Calculated properties

When Ga7As4Sb3 in R3m, rhombohedral is calculated with MACE-MPA-0 (machine-learned potential), the Hill-averaged shear modulus GH is 26.04 GPa, the VRH Young's modulus is 66.58 GPa, the C11 is 91.09 GPa, the C12 is 32.01 GPa, the C13 is 25.41 GPa and the C33 is 103.1 GPa. When La3CuN in P4/mmm, tetragonal is calculated with PET-OMat-S (machine-learned potential), the Hill-averaged shear modulus GH is 27.55 GPa, the VRH Young's modulus is 71.40 GPa, the C11 is 95.13 GPa, the C12 is 47.20 GPa, the C13 is 31.90 GPa and the C33 is 112.9 GPa.